Calculated properties

a free-standing (110) film of 10 cation layers cut from rock salt (Fm-3m) MgO, bare
functional: one-shot HSE06 on r2SCAN+rVV10 orbitals and geometries
remark: this method missed its lab check; the k-mesh can miss a band edge
ionisation energy (from the bulk band edge, mean of both faces): 6.59 eV

a free-standing (-101) film of 16 cation layers cut from monoclinic (P21/c) Hf0.5Zr0.5O2, Hf and Zr in alternate planes, bare
functional: one-shot HSE06 on r2SCAN+rVV10 orbitals and geometries
remark: not checked against measurements; the k-mesh can miss a band edge
ionisation energy (mean of both faces): 7.63 eV
electron affinity (mean of both faces): 2.14 eV
theoretical band gap (counting any surface states): 5.49 eV